DFT results

With PBE, we obtain for Mn6Ga2CN (P4/mmm) an electronic density of states near the Fermi level (within about 0.2 eV) of 0.751 states/eV per atom, a spin polarization near EF of -36.03 %, a Hill-averaged shear modulus GH of 125.4 GPa, a Young's modulus E in the Hill approximation of 316.2 GPa, an elastic stiffness coefficient c11 of 445.0 GPa and an elastic stiffness coefficient c12 of 108.8 GPa. With PBE, we obtain for Ir₂ZnSi₂ (P3̄m1, #164) (+1.5% biaxial strain in the (0001) plane) a calculated band gap Eg of 0.0 eV. Calculations on GaAlNSb (Pmm2, #25) with PBE+D3(BJ) (remark: doubtful: it includes the strain energy of another functional's geometry) yield a formation energy from the elements of -0.2 eV atom⁻¹. Calculations on TaNbSi₂ (R3̄m, #166) with r2SCAN (remark: doubtful: it includes the strain energy of another functional's geometry) yield a formation energy from the elements of -0.1 eV atom⁻¹. With PBEsol, we obtain for BaSrHf₂O₆ (Fm3̄m, #225) a hole effective mass (harmonic mean over directions) of 1.176 m_0. With PBEsol, we obtain for CdSiN₂ (R3m, #160) (remark: without LO-TO splitting) a top zone-centre optical mode of 1061 1/cm. With rVV10, we obtain for WMoSTe₃ (P3m1, #156) (-1.2% uniaxial strain along [1-100]) an E(ε) − E(0) of 1.455 meV/atom and a uniaxial stress (+ tensile, − compressive) of -1.602 GPa. Calculations on an isolated sheet of hafnium disulphide (+0.75% biaxial strain in its plane) with PBEsol yield a mean nearest-neighbour distance of 2.539 Å, a z_max − z_min of the atomic positions of 2.876 Å, a distance from hafnium to the closest atom in its first coordination shell of 2.539 Å and a longest Hf bond length in the first coordination shell of 2.539 Å. Calculations on NaCaIn₃P₄ (P4̄3m, #215) with MACE-MPA-0+D3(BJ) (machine-learned potential) (remark: without LO-TO splitting) yield a top zone-centre optical mode of 359 1/cm. Calculations on InGaAl₂N₄ (P4̄2m, #111) (+4.5% shear strain between [110] and [001]) with r2SCAN+D3(BJ) yield a hole effective mass (harmonic mean over directions) of 0.543 m_0, an E(ε) − E(0) of 10.55 meV/atom and a stress in shear of 6.410 GPa. Calculations on ZnSnAsSb (R3m, #160) (+2% uniaxial strain along [1-100]) with PET-OMAD-S (machine-learned potential) yield a V/N of 28 Å³ per atom. With SCAN, we obtain for MgIrP₂ (R3m, #160) an electronic density of states near the Fermi level (within about 0.2 eV) of 0.461 states/eV per atom and an average Fermi velocity of 5.139 10⁵ m/s. With PBE, we obtain for SrPdCoBi₂ (P2₁/m, #11) a largest atomic spin magnetic moment of 1.490 μ_B. With HSE06, we obtain for an isolated sheet of cadmium(II) iodide a calculated band gap Eg of 3.5 eV. Calculations on RuNi₃Si₈ (C2/m, #12) with PET-OMat-S (machine-learned potential) yield a Hill-averaged shear modulus GH of 41.06 GPa and a Young's modulus E in the Hill approximation of 113.4 GPa. With r2SCAN+rVV10+SOC, we obtain for Ga₂InAsSb₂ (P3m1, #156) an electronic density of states near the Fermi level (within about 0.2 eV) of 0.042 states/eV per atom.